[PET-OMat-S (machine-learned potential)] ZrCoCu2 (space group I4/mmm, No. 139): lowest zone-center optical phonon frequency (negative if imaginary) = 147.3 1/cm
[PBEsol] Nb6Mo5Pt (space group Immm, No. 71): lowest zone-center optical phonon frequency (negative if imaginary) = 111.5 1/cm
[MACE-MPA-0 (machine-learned potential)] Ta4Rh5In (space group P4/mmm): lowest zone-center optical phonon frequency (negative if imaginary) = 36.24 1/cm
[PBEsol] BaOsF6 (space group R-3, No. 148): lowest zone-center optical phonon frequency (negative if imaginary) = 56.31 1/cm
[EAM (force field)] Ti5Ta (space group P-62m): lowest zone-center optical phonon frequency (negative if imaginary) = 92.12 1/cm
[MACE-MPA-0 (machine-learned potential)] MgLaGa2Al (space group I-4m2): lowest zone-center optical phonon frequency (negative if imaginary) = 81.58 1/cm
[rVV10] Hf2TaSe4Te2 (space group C2/m, No. 12): lowest zone-center optical phonon frequency (negative if imaginary) = 52.13 1/cm
[PET-OMat-S+D3(BJ) (machine-learned potential)] AgInSTe (space group Cc, No. 9): lowest zone-center optical phonon frequency (negative if imaginary) = 24.14 1/cm
[PBEsol] MgLaPdAg (space group R3m, No. 160): lowest zone-center optical phonon frequency (negative if imaginary) = 84.42 1/cm
[SevenNet-0 (machine-learned potential)] TiCoAl (space group Cmcm): lowest zone-center optical phonon frequency (negative if imaginary) = 124.3 1/cm
[vdW-DF2] BaRuP (space group P4/nmm, No. 129): lowest zone-center optical phonon frequency (negative if imaginary) = 53.22 1/cm
[MACE-MPA-0 (machine-learned potential)] CuSbSe (space group Pnma, No. 62): lowest zone-center optical phonon frequency (negative if imaginary) = 22.87 1/cm
[PBEsol] Sr8MgIn2 (space group Immm, No. 71): lowest zone-center optical phonon frequency (negative if imaginary) = 33.10 1/cm
[PBEsol] YScAu2Ge2 (space group P3m1, No. 156): lowest zone-center optical phonon frequency (negative if imaginary) = 70.64 1/cm
[PBEsol] PdAuBi6 (space group R-3, No. 148): lowest zone-center optical phonon frequency (negative if imaginary) = 24.35 1/cm
[PBEsol] Mg6RhAg (space group I4/mmm): lowest zone-center optical phonon frequency (negative if imaginary) = 78.49 1/cm